DFT results

GGA-PBEsol run on OH-terminated α-cristobalite SiO2(101) with 4.9 single Si-OH groups per nm², band of the Si-O stretch of O bonded to Hf and Si (mixed with the Hf-O stretch of O bonded to Hf and Si; one mode per cell) at the reacting site before the step Hf-O-H* + SiH3(NiPr2) → Hf-O-SiH3* + HNiPr2 (earlier: HfCl4 binds at O-H and loses Cl as HCl, then H2O replaces the grafted group's Cl with OH, releasing HCl (three times)), simulation cell of 1.6 nm² (remark: not checked against measurements) finished: IR band intensity per simulation cell (electric field along the surface normal) = 170 km/mol
rev-vdW-DF2 run on Si(001)-(2×1) surface terminated with hydrogen except at the reaction site, band of the wag of H bonded to B and Si (mixed with the motion of the slab's own bonds; twist of BH2 bonded to two Si; one mode per cell) at the reacting site after the step B2H6(g) → BH3* + BH3(g) (at the two atoms of one dimer (bare Si and bare Si)), simulation cell of 2.4 nm² (remark: not checked against measurements; the product may have lower forms; less sure, as it couples to atoms that were held) finished: IR band intensity per simulation cell (electric field along the surface normal) = 0.0 km/mol
GGA-PBEsol run on β-Si3N4(0001) with OH and NH coverages of 6.0 and 6.0 nm⁻², band of the bend of OH bonded to Si (mixed with the bend of NH bonded to two Si; motion of the slab's own bonds; 9 modes per cell), simulation cell of 1.5 nm² (remark: not checked against measurements; rough, from few k-points) finished: integrated IR absorption intensity per cell, summed over both in-plane polarisations = 530 km/mol
GGA-PBEsol run on hydroxylated α-Al2O3(0001) surface with 15.3 bridging OH groups per nm², band of the Si-N stretch of N bonded to two C and Si (one mode per cell) at the reacting site after the step O-H* + SiMe2(NMe2)2 → O-SiMe2(NMe2)* + HNMe2, simulation cell of 1.4 nm² (remark: not checked against measurements; the product may have lower forms) finished: IR band intensity per simulation cell (electric field along the surface normal) = 3.2 km/mol
rev-vdW-DF2 run on AlN(10-10) surface with each top-layer Al capped by one NH2 and each top-layer N by one H, band of the bend of NH bonded to Al and Si (mixed with the Al-N stretch of NH bonded to Al and Si; symmetric Si-C stretch of CH3 bonded to Si; the lower in wavenumber of 2 such; one mode per cell) at the reacting site after the step N-H* + SiMe3(NMe2) → N-SiMe3* + HNMe2, simulation cell of 0.9 nm² (remark: not checked against measurements; the product may have lower forms; less sure, as it couples to atoms that were held) finished: IR band intensity per simulation cell (electric field along the surface normal) = 2.9 km/mol